Computed values

crystal & system & functional & remark & Bader charge of the kicked Ge (before the kick) [e] & mean Bader charge of the Ge bonded to it (before the kick) [e] & mean Bader charge of the Si bonded to it (before the kick) [e] \\
\hline
hydrogen-terminated Si$_{0.5}$Ge$_{0.5}$ (100) in the 2×1 reconstruction with singly capped dimer atoms & recoil ejection of GeH from the surface, kick 25° from the outward normal at a random open azimuth to the group GeH as a whole, which has 2 Ge-Ge and 1 Ge-Si bonds to the surface and whose Ge lies 1.45 Å below the highest atom, 1.22 nm² cell at 0 K & r2SCAN & Bader's method divides the host's own bonds unreliably & 0.20 & -0.21 & 0.81 \\